{"formula": "ZrTiSe4", "case": "Nb substituting for Ti in a sheet, 16.7% Nb", "xc": "PBE", "thickness between the outermost atoms [Å]": 3.221, "avg. dopant–NN distance (6 neighbors) [Å]": 2.618, "relative variation of the area per atom [%]": -0.250}
{"formula": "Sn2SiGe3", "sg": "Imm2, no. 44", "xc": "PET-OMAD-S (machine-learned potential)", "formation energy per atom [eV per atom]": 0.07}
{"formula": "Fe2PtCo", "sg": "Pmmm, no. 47", "xc": "PBEsol", "cell volume per atom [Å^3/atom]": 12.2}
{"formula": "chalcopyrite ZnSiP2", "sg": "I-42d", "case": "(110) surface, 13.4 Å film", "xc": "PBE", "E_vac − E_CBM [eV]": 4.65}
{"formula": "RuCoIrNiSi8", "sg": "P2/m, no. 10", "xc": "r2SCAN", "electronic density of states near the Fermi level (within about 0.4 eV) [states/eV per atom]": 0.325}
{"formula": "Ir2Co3(001) surface", "sg": "Immm, no. 71", "case": "film thickness 12.9 Å", "xc": "PBE", "workfunction [eV]": 4.87}
{"formula": "B1 AlAs", "xc": "r²SCAN+SOC", "electronic density of states near the Fermi level (within about 0.4 eV) [states/eV per atom]": 0.311}
{"formula": "Zn2SeTe", "sg": "P3m1, no. 156", "case": "neutral vacancy on the tellurium sublattice, 36-atom supercell, referenced to the pure elements", "xc": "LDA", "remark": "doubtful: it includes the strain energy of another functional's geometry", "ΔE_f [eV]": 2.61}
{"formula": "B2 CoFe(110) surface", "sg": "Pm-3m, no. 221", "case": "film thickness 8.0 Å", "xc": "MACE-MPA-0 (machine-learned potential)", "surface formation energy [J m-2]": 2.43}
{"formula": "In2PSb", "sg": "P-4m2", "case": "neutral Sb interstitial, 32-atom cell", "xc": "PBEsol", "maximum atomic displacement in the host lattice [Å]": 1.502}
{"formula": "Al3Ga3P2As3Sb", "sg": "Cm, no. 8", "xc": "PET-MAD-S 1.6 (machine-learned potential)", "modulus of rigidity (Hill average) [GPa]": 40.67, "modulus of elasticity (Hill average) [GPa]": 101.7, "highest zone-center phonon frequency of the computed cell [cm^-1]": 392.2, "ΔE_mix vs. Cm Ga6P2As3Sb and Cm Al6P2As3Sb [meV/atom]": -5.703, "ν_H": 0.250, "Vickers hardness (empirical model) [GPa]": 6.142}
{"formula": "PdNiZn2(110) surface", "sg": "Pmmm, no. 47", "case": "film thickness 8.6 Å", "xc": "r2SCAN", "remark": "doubtful: it includes the strain energy of another functional's geometry", "surface formation energy [J m-2]": 1.50}
{"formula": "Zr3TiC4", "sg": "Pm-3m", "case": "neutral Ti vacancy, 32-atom cell", "xc": "LDA", "electronic density of states near the Fermi level (within about 0.4 eV) [states/eV per atom]": 0.291}
{"formula": "AlIn4Ga3N8", "sg": "P-4, no. 81", "xc": "MACE-MPA-0 (machine-learned potential)", "polycrystalline transverse sound velocity [km s⁻¹]": 3.197, "elastic Debye temperature θ_D [K]": 445.7}
{"formula": "LiNbO3-type MnSnO3", "xc": "PBE", "remark": "not the ground state", "maximum spin magnetic moment on a single atom [μB]": 4.425}
{"formula": "Hf3CoNiSi3", "sg": "Cmc2_1, no. 36", "xc": "r²SCAN+rVV10", "formation energy per atom [eV per atom]": -0.88}